DFT results

## (111) face of bare iridium, ordered monolayer of the carboxylic acid C12H25NO2 (R-COOH → RCOO* + ½ H2, R = 11-aminoundecyl), 4.49 molecules/nm², 2 per cell
rev-vdW-DF2 results
remark: not checked against measurements
WF of the uncoated surface: 5.78 eV